First-principles data

cubic Nb$_{3}$Pt(110)/cubic RuAl(110) junction / r2SCAN+rVV10 / interfacial work of separation: 4.91 J/m^2 / minimum atom–atom distance between film and substrate: 2.51 Å / contact potential difference: -0.728 eV
F-43m GaP(100) on I41/a CaWO4(001) / r2SCAN+rVV10 / interfacial work of separation: 0.870 J/m^2 / minimum atom–atom distance between film and substrate: 2.03 Å / interface dipole (ID): 0.807 eV